ScGa(BO3)2 (space group No. 148), temperature: 300 by HSE06 → HSE06 BTE lattice thermal conductivity κ_L in the best-conducting direction at 300 K 14.54 W/mK, isotopically pure mean κ_L at 300 K (HSE06, BTE) 13.99 W/mK, fraction of the scattering of heat-carrying phonons arising from four-phonon (4ph) processes in an HSE06 Boltzmann transport calculation at 300 K 3.0 %, κ-weighted median phonon MFP (HSE06, BTE, 300 K) 37.6 nm, a-axis lattice thermal conductivity at 300 K (BTE, HSE06) 14.54 W/mK, HSE06-BTE κ_l ∥ b at 300 K 14.54 W/mK
Gd3YO6 (space group R-3), temperature: 300 by HSE06 (remark: without scattering by spins) → HSE06 BTE lattice thermal conductivity κ_L in the best-conducting direction at 300 K 9.86 W/mK, isotopically pure mean κ_L at 300 K (HSE06, BTE) 9.63 W/mK, a-axis lattice thermal conductivity at 300 K (BTE, HSE06) 9.86 W/mK, HSE06-BTE κ_l ∥ b at 300 K 9.86 W/mK, κ_L,c (300 K, BTE, HSE06) 9.02 W/mK
CuAl3P2Se2 (space group No. 115) by HSE06 → HSE06 BTE lattice thermal conductivity κ_L in the best-conducting direction at 300 K 10.89 W/mK
CaAs2P (space group No. 2), temperature: 300 by HSE06 → HSE06 BTE lattice thermal conductivity κ_L in the best-conducting direction at 300 K 4.41 W/mK, isotopically pure mean κ_L at 300 K (HSE06, BTE) 3.25 W/mK, fraction of the scattering of heat-carrying phonons arising from four-phonon (4ph) processes in an HSE06 Boltzmann transport calculation at 300 K 7.7 %, κ-weighted median phonon MFP (HSE06, BTE, 300 K) 17.4 nm, a-axis lattice thermal conductivity at 300 K (BTE, HSE06) 2.49 W/mK, HSE06-BTE κ_l ∥ b at 300 K 3.16 W/mK
ordered In0.5Al0.5BO3 (space group No. 148) by HSE06 → HSE06 BTE lattice thermal conductivity κ_L in the best-conducting direction at 300 K 18.69 W/mK
wolframite indium niobate, temperature: 300 by HSE06 → HSE06 BTE lattice thermal conductivity κ_L in the best-conducting direction at 300 K 11.72 W/mK, isotopically pure mean κ_L at 300 K (HSE06, BTE) 9.19 W/mK, fraction of the scattering of heat-carrying phonons arising from four-phonon (4ph) processes in an HSE06 Boltzmann transport calculation at 300 K 4.3 %, κ-weighted median phonon MFP (HSE06, BTE, 300 K) 35.2 nm, a-axis lattice thermal conductivity at 300 K (BTE, HSE06) 9.52 W/mK, HSE06-BTE κ_l ∥ b at 300 K 6.38 W/mK
Ga2AlAs3 (space group No. 119) by HSE06 → HSE06 BTE lattice thermal conductivity κ_L in the best-conducting direction at 300 K 40.25 W/mK
wurtzite-stannite Cu2MgSiSe4, temperature: 300 by HSE06 → HSE06 BTE lattice thermal conductivity κ_L in the best-conducting direction at 300 K 3.57 W/mK, isotopically pure mean κ_L at 300 K (HSE06, BTE) 3.34 W/mK, fraction of the scattering of heat-carrying phonons arising from four-phonon (4ph) processes in an HSE06 Boltzmann transport calculation at 300 K 14.9 %, κ-weighted median phonon MFP (HSE06, BTE, 300 K) 124.1 nm, a-axis lattice thermal conductivity at 300 K (BTE, HSE06) 3.57 W/mK, HSE06-BTE κ_l ∥ b at 300 K 2.80 W/mK
Ca3Ti2O7 (space group No. 36) by HSE06 → HSE06 BTE lattice thermal conductivity κ_L in the best-conducting direction at 300 K 3.59 W/mK
CaV4O6 (space group No. 15), temperature: 300 by HSE06 (remark: without scattering by spins) → HSE06 BTE lattice thermal conductivity κ_L in the best-conducting direction at 300 K 14.47 W/mK, isotopically pure mean κ_L at 300 K (HSE06, BTE) 9.30 W/mK, a-axis lattice thermal conductivity at 300 K (BTE, HSE06) 14.44 W/mK, HSE06-BTE κ_l ∥ b at 300 K 7.13 W/mK, κ_L,c (300 K, BTE, HSE06) 6.26 W/mK
Lu2GeO5 (space group No. 15) by HSE06 → HSE06 BTE lattice thermal conductivity κ_L in the best-conducting direction at 300 K 3.70 W/mK
ZnBeO2 (space group No. 122) by HSE06 → HSE06 BTE lattice thermal conductivity κ_L in the best-conducting direction at 300 K 27.57 W/mK